Task: estimate the HSE result for CuAgO$_{2}$ (C2/m, monoclinic).
Answer: theoretical smallest direct gap 1.88 eV and volumetric mass density 6.40 g/cm^3

Task: estimate the HSE result for TlScZrS6 (C2/m).
Answer: theoretical smallest direct gap 1.87 eV